Simulation summary

Crystal, Case, Functional, Result
transition state in the aqueous cleavage of the Hf-O bond of Hf(OH)3-OSi(OH)3 (a cluster model of a silicate of Hf) by water, "3 further explicit waters, in pure water, hydrolysis; at this point: Hf-O breaks", ωB97M-V/SMD//B3LYP-D4, Wiberg bond order (WBO) of the hafnium–oxygen bond to the leaving group 0.06; charge of the central Hf in Knizia's intrinsic atomic orbital scheme 1.80 e; leaving O atom charge (IAO) -0.89 e
first transition state in the aqueous cleavage of the Hf-O bond of Hf(OH)3-OHf(OH)3 (a cluster model of HfO2) by H2O2 (keeping its O-O bond), "3 further explicit waters, etchant at 1 mol/L, a path on which the metal first binds the new group; at this point: Hf-O forms", ωB97M-V/SMD//B3LYP-D4, Wiberg bond order (WBO) of the hafnium–oxygen bond to the leaving group 0.55; charge of the central Hf in Knizia's intrinsic atomic orbital scheme 1.83 e; leaving O atom charge (IAO) -0.82 e; WBI of the forming Hf–O bond 0.04